Q: What does r2SCAN+SOC give for a vanadium substitutional on niobium (site 1 of 2) in hexagonal Nb$_{4}$B$_{2}$SnAs in P$\bar{6}$m2 (1 in 16)?
A: The electronic DOS in a window of about ±0.4 eV centered on the Fermi energy is 0.348 states/eV per atom.

Task: estimate the HISS result for a neutral O interstitial in Ga6As5Sb in P3m1 (36-atom cell).
Answer: calculated max. energy gap near E$_{F}$ 0.822 eV and calculated electronic gap between occupied and empty levels 0.822 eV